DFT results

Calculations on a C atom (in C5H9O2; bonded to H, O and 2 C) of reacted acetylacetone (enol) (turned into C5H9O2 (with H from the slab, on Si)) on dimerized (100) surface of Si0.5Ge0.5 with (2×1) periodicity and one hydrogen atom adsorbed on each dimer atom (coverage 0.82 per nm²) with PBEsol ΔSCF on r2SCAN+rVV10 geometries (remark: one random arrangement of the alloy; other products may be lower) yield a C 1s core-level binding energy (CLBE, from the surface's pre-adsorption vacuum level, aligned to one measured peak) of 290.92 eV.

With HSE06 (relaxed in HSE06) + transition-state theory with r2SCAN prefactors, we obtain for H at an interstitial site in amorphous In-Ga-Zn oxide (In:Ga:Zn = 10:1:1 at. ratio) (mean over sites) (remark: a learned potential made the glass; not checked against measurements) a base-10 logarithm of the transition-state-theory rate (per second) of the lowest-barrier proton migration step to another O, q = +1, 100 °C of 4.9, a base-10 logarithm of the transition-state-theory rate (per second) of the lowest-barrier proton migration step to another O, q = +1, 250 °C of 7.2 and a base-10 logarithm of the transition-state-theory rate (per second) of the lowest-barrier proton migration step to another O, q = +1, 400 °C of 8.5.